First-principles data

| compound | symmetry | case | method | remark | temperature of complete disorder from a cluster expansion fitted to a machine-learned potential [K] |
|---|---|---|---|---|---|
| As$_{2}$Pd$_{6}$Si | P-62m | pair: As Si | PET-MAD, in a cluster expansion on structures that the potential relaxed and DFT didn't | or higher | 4000 |